Simulation summary

Zr2TiGe2C2 in P-3m1, no. 164, (0001) surface, slab: large / the study of adsorption in BEEF-vdW (on RPBE's structures) / BEEF-vdW ensemble uncertainty in the H adsorption energy: 0.12 eV / standard deviation σ_BEEF of the binding energy of adsorbed OH: 0.18 eV / BEEF-vdW error estimate for the adsorption energy of H relative to that of OH: 0.09 eV
Sr3Ir8Ge7Si in Amm2, no. 38, (001) surface / the study of adsorption in BEEF-vdW (on RPBE's structures) / BEEF-vdW ensemble uncertainty in the H adsorption energy: 0.13 eV / standard deviation σ_BEEF of the binding energy of adsorbed CO: 0.12 eV / BEEF-vdW error estimate for the adsorption energy of H relative to that of CO: 0.10 eV